Calculated properties

* BaMg$_{2}$Cu$_{2}$ (I4/mmm, no. 139), uniaxial [001] strain of +1.5%: HSE06 hybrid DFT (remark: doubtful) strain energy 0.484 meV atom⁻¹
* In$_{4}$Sn (C2/m, no. 12), +1.5% (001) biaxial strain: GGA-PBEsol (remark: doubtful) strain energy 3.217 meV atom⁻¹
* ScBiSb$_{2}$Se$_{2}$Te$_{4}$ (Pm, no. 6), +1% (010) biaxial strain: r²SCAN+D3(BJ) strain energy 1.073 meV atom⁻¹, mean in-plane stress σ$_{∥}$ (positive = tensile) 0.541 GPa
* ordered Sn$_{0.25}$Si$_{0.25}$Ge$_{0.5}$ (P$\bar{4}$m2, no. 115), -0.75% (001) biaxial strain: SCAN strain energy 1.125 meV atom⁻¹, mean in-plane stress σ$_{∥}$ (positive = tensile) -0.959 GPa
* ordered Cd$_{0.25}$Zn$_{0.75}$Se (P$\bar{4}$m2, no. 115), -1.5% (110) biaxial strain: r2SCAN meta-GGA strain energy 2.458 meV atom⁻¹, mean in-plane stress σ$_{∥}$ (positive = tensile) -1.104 GPa
* Ag$_{4}$Al$_{3}$ (Immm, no. 71), -1% (001) biaxial strain: PET-MAD-S 1.6 (machine-learned potential) strain energy 1.105 meV atom⁻¹, mean in-plane stress σ$_{∥}$ (positive = tensile) -1.034 GPa
* SnGe2Si5 (P-42m), +1% uniaxial strain along [001]: GGA-PBEsol strain energy 0.671 meV atom⁻¹, σ$_{uniaxial}$ (tensile > 0) 1.010 GPa
* ordered Sr$_{0.5}$Ca$_{0.5}$RuSi$_{0.25}$Ge$_{0.75}$ (I4mm, no. 107), +1.6% (001) biaxial strain: MACE-MPA-0 (machine-learned potential) strain energy 5.122 meV atom⁻¹, mean in-plane stress σ$_{∥}$ (positive = tensile) 2.328 GPa
* NaAg$_{4}$Br$_{5}$ (I4/mmm, no. 139), -0.8% (001) biaxial strain: GGA-PBEsol strain energy 0.701 meV atom⁻¹, mean in-plane stress σ$_{∥}$ (positive = tensile) -0.610 GPa
* V5Pd (Cmmm), -2.25% uniaxial strain along [001], other dimensions held: MEAM (force field) (remark: doubtful: it relaxed to a cell whose proportions differ from the given one's by over 8%) strain energy 4.390 meV atom⁻¹, σ$_{uniaxial}$ (tensile > 0) -4.585 GPa
* ordered BaS$_{0.2}$Se$_{0.8}$ (Immm, no. 71), uniaxial [010] strain of +2.4%: optPBE-vdW strain energy 4.768 meV atom⁻¹, σ$_{uniaxial}$ (tensile > 0) 1.721 GPa
* ordered InAs$_{0.5}$P$_{0.25}$Sb$_{0.25}$ (I$\bar{4}$, no. 82), +2% (001) biaxial strain: PBEsol+D3 strain energy 4.241 meV atom⁻¹, mean in-plane stress σ$_{∥}$ (positive = tensile) 1.315 GPa
* HP3-SiS$_{2}$, +2.25% shear deformation between [110] and [001]: GGA-PBEsol strain energy 1.104 meV atom⁻¹, σ$_{shear}$ 0.725 GPa
* MgSiO$_{3}$ post-perovskite, +3.38% shear deformation between [010] and [100]: TM strain energy 2.746 meV atom⁻¹, σ$_{shear}$ 3.160 GPa
* YSc$_{2}$InN$_{4}$ (P4mm, no. 99), +2.25% (001) biaxial strain: MS0 strain energy 10.30 meV atom⁻¹, mean in-plane stress σ$_{∥}$ (positive = tensile) 7.060 GPa
* wurtzite AlSb, +1.5% (0001) biaxial strain: PET-OMAD-S (machine-learned potential) strain energy 4.590 meV atom⁻¹, mean in-plane stress σ$_{∥}$ (positive = tensile) 1.679 GPa
* xenotime-type LuPO$_{4}$, uniaxial [001] strain of +1.5%: PET-OMat-S (machine-learned potential) strain energy 2.405 meV atom⁻¹, σ$_{uniaxial}$ (tensile > 0) 4.313 GPa
* NaCaLaF$_{6}$ (P3, no. 143), -3% (0001) biaxial strain: r²SCAN+SOC strain energy 9.871 meV atom⁻¹, mean in-plane stress σ$_{∥}$ (positive = tensile) -4.069 GPa
* Nb$_{9}$Fe$_{2}$Ru (C2/m, no. 12), -1% (001) biaxial strain: SevenNet-0 (machine-learned potential) strain energy 1.014 meV atom⁻¹, mean in-plane stress σ$_{∥}$ (positive = tensile) -0.985 GPa
* CaY2SnO6 (R3), +1.5% biaxial strain in the (10-10) plane: DFT-LDA strain energy 3.909 meV atom⁻¹, mean in-plane stress σ$_{∥}$ (positive = tensile) 3.077 GPa
* ordered In$_{0.6}$Ga$_{0.2}$Al$_{0.2}$Sb (R3m, no. 160), +3% shear deformation between [0001] and [1$\bar{1}$00]: GGA-PBEsol strain energy 1.823 meV atom⁻¹, σ$_{shear}$ 0.601 GPa
* CdAlSbSe (R3m, no. 160), -2.4% (0001) biaxial strain: PET-OMat-S (machine-learned potential) strain energy 10.07 meV atom⁻¹, mean in-plane stress σ$_{∥}$ (positive = tensile) -2.296 GPa
* ordered AlP$_{0.5}$Sb$_{0.5}$ (Pmc2$_{1}$, no. 26), +1% (001) biaxial strain: PET-OMat-S+D3(BJ) (machine-learned potential) strain energy 2.256 meV atom⁻¹, mean in-plane stress σ$_{∥}$ (positive = tensile) 1.464 GPa
* ordered Sc$_{0.5}$Al$_{0.5}$N (Pmc2$_{1}$, no. 26), uniaxial [010] strain of +0.75%: GGA-PBEsol strain energy 0.245 meV atom⁻¹